{"formula": "Li2NiRuAs2", "sg": "#26", "xc": "DFT (r2SCAN)", "lowest optical vibration [cm⁻¹]": 82, "highest vibration at Γ, without the longitudinal shift [cm⁻¹]": 376, "root-mean-square frequency of the vibrations [cm⁻¹]": 238}
{"formula": "TaWO5(ClO2)", "sg": "#2", "xc": "r²SCAN+rVV10", "lowest optical vibration [cm⁻¹]": 47, "highest vibration at Γ, with the longitudinal shift [cm⁻¹]": 1035, "total width of the hyperbolic ranges [cm⁻¹]": 677, "lowest polar vibration [cm⁻¹]": 97}
{"formula": "Tl3BiBr6", "sg": "#84", "xc": "r²SCAN+rVV10", "lowest optical vibration [cm⁻¹]": -18, "top vibration frequency [cm⁻¹]": 168}
{"formula": "NbO2(ClO2)", "sg": "#9", "xc": "r²SCAN+rVV10", "lowest optical vibration [cm⁻¹]": 54, "highest vibration at Γ, with the longitudinal shift [cm⁻¹]": 928, "total width of the hyperbolic ranges [cm⁻¹]": 596, "lowest polar vibration [cm⁻¹]": 151}
{"formula": "PbSb2O6-type calcium metaantimonate", "xc": "r²SCAN+rVV10", "lowest optical vibration [cm⁻¹]": 140, "highest vibration at Γ, with the longitudinal shift [cm⁻¹]": 713, "total width of the hyperbolic ranges [cm⁻¹]": 148}
{"formula": "bismuth telluride iodide (BiTeI)", "sg": "#62", "xc": "r²SCAN+rVV10", "lowest optical vibration [cm⁻¹]": 19, "highest vibration at Γ, with the longitudinal shift [cm⁻¹]": 153}
{"formula": "TlLaBrCl3", "sg": "#26", "xc": "r²SCAN+rVV10", "lowest optical vibration [cm⁻¹]": 29, "top vibration frequency [cm⁻¹]": 256}
{"formula": "TaOI2", "sg": "#12", "xc": "r²SCAN+rVV10", "lowest optical vibration [cm⁻¹]": 57, "highest vibration at Γ, with the longitudinal shift [cm⁻¹]": 734}
{"formula": "PbHfSe3", "sg": "#62", "xc": "r²SCAN+rVV10", "lowest optical vibration [cm⁻¹]": 22, "highest vibration at Γ, with the longitudinal shift [cm⁻¹]": 221}
{"formula": "KNaAl2Te4", "sg": "#97", "xc": "r²SCAN+rVV10", "lowest optical vibration [cm⁻¹]": 45, "highest vibration at Γ, with the longitudinal shift [cm⁻¹]": 345, "frequency of Na in step with its own copies [cm⁻¹]": 81}
{"formula": "ZrTi2S6", "sg": "P21/m", "xc": "r²SCAN+rVV10", "lowest optical vibration [cm⁻¹]": 38, "highest vibration at Γ, with the longitudinal shift [cm⁻¹]": 386}
{"formula": "lithium fluoroborate (LiBF4)", "sg": "#63", "xc": "r²SCAN+rVV10", "lowest optical vibration [cm⁻¹]": 113, "highest vibration at Γ, with the longitudinal shift [cm⁻¹]": 1216, "total width of the hyperbolic ranges [cm⁻¹]": 424}
{"formula": "dolomite-type barium titanium borate", "xc": "r²SCAN+rVV10", "lowest optical vibration [cm⁻¹]": 90, "highest vibration at Γ, with the longitudinal shift [cm⁻¹]": 1411, "total width of the hyperbolic ranges [cm⁻¹]": 429}
{"formula": "ZrO(C4O4)", "sg": "#83", "xc": "r²SCAN+rVV10", "lowest optical vibration [cm⁻¹]": -64, "highest vibration at Γ, with the longitudinal shift [cm⁻¹]": 1872}
{"formula": "mercury(I) fluoride (HgF)", "sg": "#139", "xc": "DFT (r2SCAN)", "lowest optical vibration [cm⁻¹]": 43, "width of negative permittivity between 30 and 330 cm⁻¹ [cm⁻¹]": 0}
{"formula": "orthorhombic barium chloride", "sg": "#62", "xc": "r²SCAN+rVV10", "lowest optical vibration [cm⁻¹]": 39, "top vibration frequency [cm⁻¹]": 240}
{"formula": "β-potassium chromate(VI)", "xc": "r²SCAN+rVV10", "lowest optical vibration [cm⁻¹]": 37, "highest vibration at Γ, with the longitudinal shift [cm⁻¹]": 992, "frequency of K in step with its own copies [cm⁻¹]": 138}
{"formula": "silver(I) iodide (AgI)", "sg": "#187", "xc": "r²SCAN+rVV10", "lowest optical vibration [cm⁻¹]": 59, "highest vibration at Γ, with the longitudinal shift [cm⁻¹]": 106, "frequency of Ag in step with its own copies [cm⁻¹]": 55}
{"formula": "orthorhombic perovskite cesium strontium chloride", "xc": "r²SCAN+rVV10", "lowest optical vibration [cm⁻¹]": 33, "top vibration frequency [cm⁻¹]": 267}
{"formula": "tungsten oxytrichloride (WOCl3)", "sg": "#44", "xc": "r²SCAN+rVV10", "lowest optical vibration [cm⁻¹]": 47, "highest vibration at Γ, with the longitudinal shift [cm⁻¹]": 855}
{"formula": "BN", "sg": "Immm", "xc": "r²SCAN+D4", "lowest optical vibration [cm⁻¹]": 186, "highest vibration at Γ, with the longitudinal shift [cm⁻¹]": 1632, "total width of the hyperbolic ranges [cm⁻¹]": 664}
{"formula": "NaTlBa2Te4", "sg": "#121", "xc": "r²SCAN+rVV10", "lowest optical vibration [cm⁻¹]": 49, "highest vibration at Γ, with the longitudinal shift [cm⁻¹]": 161}
{"formula": "CaPbCu2Te3", "sg": "#62", "xc": "r²SCAN+rVV10", "lowest optical vibration [cm⁻¹]": -47, "highest vibration at Γ, with the longitudinal shift [cm⁻¹]": 213}
{"formula": "HfNiH3", "sg": "Cmcm", "xc": "DFT (r2SCAN)", "lowest optical vibration [cm⁻¹]": 91, "highest vibration at Γ, without the longitudinal shift [cm⁻¹]": 1364, "frequency of H in step with its own copies [cm⁻¹]": 1109}